PBE+D3(BJ) gives a sheet of WSSe [R3m] (1 layer) (remark: doubtful) a me* of 0.62 m₀.
SevenNet-l3i5 (machine-learned potential) predicts that the (100) surface of tetragonal BaFe2As2 [I4/mmm] (7.8 Å film) has a surface energy γ of 0.78 J m⁻².
PBE predicts that Be2CaGe2(100) [P4/nmm, tetragonal] (t_film = 10.1 Å) has a surface energy γ of 0.91 J m⁻².
WC predicts that the (11-20) surface of Lu [P63/mmc] (8.6 Å film) (remark: doubtful: it includes the strain energy of another functional's geometry) has a surface energy γ of 1.40 J m⁻².
PBE0@PBE predicts that LiKTe [P4/nmm, tetragonal] (biaxially strained by -1% in the (001) plane) has a theoretical largest Eg near the Fermi energy of 3.837 eV and a theoretical energy gap between occupied and unoccupied states of 3.837 eV.
HSE06 predicts that CuPt-ordered Ga0.5In0.5As(11-20) [R3m, rhombohedral] (t_film = 4.2 Å) has a theoretical lowest direct band-gap energy E_dir of 2.464 eV. In experiments on Ga0.5In0.5As (alloy, F-43m), the band gap is 0.72 eV (polycrystal, 300 K, direct, n = 5e16 to 2.5e18 cm-3, photoconductivity).
LDA gives SiPb(11-20) [P6_3mc, hexagonal] (t_film = 4.4 Å) an E_vac − E_VBM of 4.93 eV.
PBE gives Ag substituting for Ru in RuNiAl2 [P4/mmm] (1 in 8) a mean density of states in a window of roughly ±0.4 eV centred on EF of 0.355 states/eV per atom.